Simulation summary

The B–H complex (B_Mg–H_i) in MgO in Fm-3m (most favourable atomic arrangement for each defect charge) was studied in HSE06 (remark: not checked against measurements), where its change in formation energy at a hydrostatic volume change of -1.5% (charge +2, Fermi level at the valence band top) equals 107 meV, its change in formation energy at a hydrostatic volume change of +1.5% (charge +2, Fermi level at the valence band top) equals -112 meV, its change in formation energy at -2% biaxial strain in the (001) plane in the most favourable orientation (charge +2, Fermi level at the valence band top) equals 234 meV, its change in formation energy at +2% biaxial strain in the (001) plane in the most favourable orientation (charge +2, Fermi level at the valence band top) equals -222 meV, its change in formation energy at -1% strain under uniaxial stress along [110] in the most favourable orientation (charge +2, Fermi level at the valence band top) equals 58 meV and its change in formation energy at +1% strain under uniaxial stress along [110] in the most favourable orientation (charge +2, Fermi level at the valence band top) equals 5 meV. The C–H complex (C_Si–H_i) in zinc-blende Si0.5Ge0.5 (an ordered alloy, charge 0, spin 1/2, about C3v symmetry, nucleus: Ge with 4 Si at 2.40 to 2.41 Å, 3.92 Å from the atom with the most spin, mean of 6 alike) was studied in DD-PBE0 on HSE06 geometries, where its net spin on the atom (in its Voronoi cell) equals 0.004 electrons. Within r2SCAN+rVV10, wurtzite-structure AlN with 8.33% of its cation sites occupied by B ((0001) film with εxx = εyy = -3% in the film plane, one Al44B4N48 SQS supercell, all dipoles reversed together via the layered hexagonal structure) (remark: this method missed its lab check; real films switch at far lower fields) is found to have an intrinsic coercive field from the path's steepest slope (forward) of 52.6 MV/cm and an intrinsic coercive field from the path's steepest slope (backward) of 53.0 MV/cm. polar orthorhombic (Pca21) Hf0.5Zr0.5O2 with Be on 3.12% of the cation sites and compensating vacancies on 1.56% of the O sites ((001) film, 0% epitaxial strain, one Zr16Hf15BeO63 SQS supercell) was studied in r2SCAN (remark: not checked against measurements), where its lattice constant a equals 5.261 Å, its lattice constant b equals 5.049 Å and its lattice constant c equals 5.096 Å. The reaction YCl* + F* + SiCl4(g) → YCl2* + SiFCl3(g) at a top Y atom (originally bonded to 8 F) on YF3(010) slab (surface area of 1.66 nm² per cell) was studied in rev-vdW-DF2//r2SCAN+rVV10 (remark: not checked against measurements), where its reaction energy of the ligand's uptake equals -0.32 eV. Within DD-RSH-CAM, La on Li's site in ferroelectric LiNbO3 in R3c is found to have a distance from the La atom to its nearest neighbour, O (charge +3) of 2.27 Å, a displacement of the La atom from the lattice site (charge +3) of 0.53 Å, a distance from the La atom to its nearest neighbour, O (charge +2) of 2.26 Å, a displacement of the La atom from the lattice site (charge +2) of 0.51 Å, a distance from the La atom to its nearest neighbour, O (charge +1) of 2.27 Å and a displacement of the La atom from the lattice site (charge +1) of 0.56 Å. Within HISS, an unsaturated bond on a Si atom bonded to three C atoms, close to the interface of SiO2 on 4H-SiC(11-20) (depth 0.8 Å in 4H-SiC, interface 2) (remark: one site in one model; the same calculation in HSE06 failed its lab check) is found to have a transition level above valence band of 4H-SiC (+1/0) of 1.98 eV and a transition level above valence band of 4H-SiC (0/-1) of 3.43 eV. Within r2SCAN+rVV10//rev-vdW-DF2, the surface reaction AlBr2I* → AlBrI* + Br* on the Al-terminated γ-TiAl(110) surface (remark: the same calculation in rev-vdW-DF2 missed its lab check; the slab's lower magnetic state isn't used) is found to have an activation barrier from the adsorbed reactant of 0.10 eV and an energy of the transition state relative to the gas-phase reactant of -2.21 eV. Within HSE06-D3(BJ)//r2SCAN+rVV10, the reaction Ti* + 4 Hhfac(g) → Ti vacancy holding 4 H + Ti(hfac)4(g) at a top Ti atom (originally bonded to 5 O) on bare r-TiO2(110) (r = rutile) (surface area of 1.15 nm² per cell) (remark: r2SCAN+rVV10 missed its lab check on which materials etch; sensitive to the slab's thickness) is found to have an overall reaction energy per atom removed of -1.09 eV. Within r2SCAN+rVV10, one Mn atom on free-standing monolayer 1T-ZrS2 with two S vacancies, one in each face and as close as they can be (at the transition state for passing through) is found to have a distance from the sheet's mid-plane of 0.02 Å, a Bader charge of Mn of 0.35 e, a Hirshfeld moment of Mn of 3.37 μB, a net spin moment of 3 μB, a shortest Mn-S distance of 2.25 Å and a shortest Mn-Zr distance of 2.69 Å. the gas-phase dissociation Ta(allyl)Cl4 → TaCl4 + allyl was studied in r2SCAN-D4//ωB97X-D3(BJ) (remark: not checked against measurements), where its bond dissociation energy at 0 K equals 1.74 eV. One triplet O2 molecule in phosphosilicate glass with one P to eight Si (modelled as Si32P4O74) (at one cell's bottleneck, in a ring of 9 Si, 1 P and 10 O atoms, centred 1.44 Å from the nearest atom of the undisturbed glass, closest contact O to O 2.55 Å) was studied in PBE0-D3(BJ) on r2SCAN+rVV10 geometries (remark: not checked against measurements; the glass is a bond-switching model; the search can miss sites where the gas takes an electron or reacts), where its barrier to permeation (highest point of the easiest path through the glass, relative to the free gas) equals 0.94 eV and its barrier to diffusion (highest point of the easiest path through the glass, relative to the lowest site) equals 1.21 eV.